r2SCAN with HSE06 band edges predicts that a Sb atom occupying a Te lattice site in Bi₂TeO₆ (space group P2₁/c, No. 14) has an unpaired electron count at charge +1 of 0.00, an unpaired electron count at charge 0 of 1 and an unpaired electron count at charge -1 of 0.00.
r2SCAN+rVV10 with HSE06 band edges predicts that a vacancy on the Se sublattice in Si₂Se₃S (space group Cm, No. 8) (on the 2a site, fractional coordinates 0.12, 0, 0.35) has an unpaired electron count at charge 0 of 0.00 and an unpaired electron count at charge -1 of 1.